DFT results

| Compound | Symmetry | Functional | Remark | Volume per atom [A^3/atom] |
|---|---|---|---|---|
| TaVMn4Ga2 | I4/mmm, No. 139 | r2SCAN | doubtful | 14 |
| Hg4CdSe4Te | Imm2 | PBEsol | - | 30 |